First-principles data

Cobalt on a lattice site (Co_{C}) in diamond (C) (charge -2, spin 3/2, about Td symmetry, nucleus: C with 4 C at 1.54 to 1.56 Å, 2.95 Å from the atom with the most spin, mean of 12 alike) was studied in PBEsol on HSE06 geometries, where its isotropic ¹³C hyperfine coupling a equals 2.57 MHz, its axial ¹³C hyperfine coupling b (A∥ = a + 2b) equals 0.43 MHz and its net spin on the atom (in its Voronoi cell) equals 0.011 electrons.

A phosphorus–chlorine defect pair (P_{C}–Cl_{C}) in 4H-SiC (4H polytype, charge -1, spin 1/2, on the hexagonal site of C and the quasi-cubic site of C, about C1 symmetry, nucleus: C with 4 Si at 1.87 to 1.89 Å, 4.42 Å from the atom with the most spin) was studied in DD-PBE0 on HSE06 geometries (remark: probably depends on the cell's size), where its isotropic ¹³C hyperfine coupling a equals 22.0 MHz, its axial ¹³C hyperfine coupling b (A∥ = a + 2b) equals 1.37 MHz and its net spin on the atom (in its Voronoi cell) equals 0.014 electrons.